First-principles data

At the r2SCAN on HSE06 geometries level, a P–P defect pair (P_Si–P_Si) in beta-trisilicon tetranitride (charge -1, spin 1/2, about C1 symmetry, nucleus: Si with 4 N at 1.72 to 1.74 Å, 2.59 Å from the atom with the most spin) (remark: this charge is never the stable one; the isotropic part lacks core polarization) shows a ²⁹Si isotropic hyperfine coupling constant of -10.4 MHz and a ²⁹Si anisotropic HFCC A_aniso (A∥ = A_iso + 2A_aniso) of -2.19 MHz.
According to DD-PBE0 on HSE06 geometries, a Fe–B defect pair (Feᵢ–B_Si) in diamond cubic elemental silicon (Fd3̄m) (charge +1, spin 2, about Cs symmetry, nucleus: Si with 1 B at 2.14 Å, 3 Si at 2.37 to 2.45 Å and 1 Fe at 2.64 Å, 2.64 Å from the atom with the most spin) (remark: the isotropic part lacks core polarization) has a ²⁹Si isotropic hyperfine coupling constant of -4.22 MHz and a ²⁹Si anisotropic HFCC A_aniso (A∥ = A_iso + 2A_aniso) of -0.66 MHz.
At the HSE06 level, a vacancy–P defect pair (V_Si–P_Si) in 4H-carborundum (4H polytype, charge 0, spin 3/2, on the hexagonal site of Si and the quasi-cubic site of Si, about Cs symmetry, nucleus: Si with 4 C at 1.83 to 1.92 Å, 4.92 Å from the atom with the most spin, mean of 2 alike) (remark: the isotropic part lacks core polarization) shows a ²⁹Si isotropic hyperfine coupling constant of 9.46 MHz and a ²⁹Si anisotropic HFCC A_aniso (A∥ = A_iso + 2A_aniso) of 0.17 MHz.
At the r2SCAN on HSE06 geometries level, Ge on Si's site next to N on O's site in α-quartz SiO2 (P3221) (charge 0, spin 1/2, about C1 symmetry, nucleus: Si with 3 O at 1.60 to 1.61 Å and 1 N at 1.71 Å, 1.71 Å from the atom with the most spin) (remark: the isotropic part lacks core polarization) shows a ²⁹Si isotropic hyperfine coupling constant of 40.4 MHz and a ²⁹Si anisotropic HFCC A_aniso (A∥ = A_iso + 2A_aniso) of 0.52 MHz.